With PET-MAD-S 1.6 (machine-learned potential), we obtain for Te substituting for Po in Rb2PoBr6 (Fm-3m) (1 in 4) a ΔE_sub of 0.68 eV. Calculations on Sc4CBiPb (Cmcm) with r2SCAN+rVV10+SOC yield a computed bandgap of 0.00 eV. With DFT-r2SCAN, we obtain for a neutral Ag monovacancy (site 1 of 4) in Ag9Zn2Al (P4/mmm) (24-atom simulation cell) (remark: doubtful) a DOS within ~0.4 eV of E_F of 0.263 states/eV per atom. Calculations on a (100)-oriented Mg3MnO4 surface (I4/mmm) (thickness t = 8.5 Å) with r2SCAN+rVV10 (remark: not the ground state; doubtful: it includes the strain energy of another functional's geometry) yield a specific surface energy of 1.13 J m⁻². With DFT-HSE06, we obtain for Mg2Rh3Si (Cmmm) a DOS within ~0.4 eV of E_F of 0.190 states/eV per atom. Calculations on the (001) surface of Ba2HfS2Se2 (I4/mmm) (16.2 Å film) with r2SCAN+rVV10 yield a specific surface energy of 0.42 J m⁻². With DFT-r2SCAN, we obtain for V2MoO6 (P4_2/mnm) a computed bandgap of 0.00 eV. With r2SCAN+D3(BJ), we obtain for a (100)-oriented SrO3 surface (Aea2) (thickness t = 8.8 Å) an electron affinity χ of 1.44 eV. With DFT (LDA), we obtain for a neutral Ag vacancy (site 1 of 2) in AgS2 (P2/c) (24-atom cell, Ag-rich) (remark: doubtful: it includes the strain energy of another functional's geometry) a defect formation energy of 1.58 eV. Calculations on Sr2AgCu3Sb4 (P-4m2) with HSE03 yield a DOS within ~0.4 eV of E_F of 0.271 states/eV per atom. With r2SCAN+rVV10, we obtain for a Sb-on-W substitution (10-fold site) in NbWS3Te (Pmm2) (1 out of 4) a DOS within ~0.4 eV of E_F of 0.366 states/eV per atom. Calculations on a neutral C monovacancy (site 2 of 2) in GeC (P2/m) (32-atom simulation cell) with rVV10 (remark: doubtful: the moment doesn't fit the electron count, so bands are partly filled on this k-mesh) yield a computed HOMO-LUMO gap of 0.000 eV.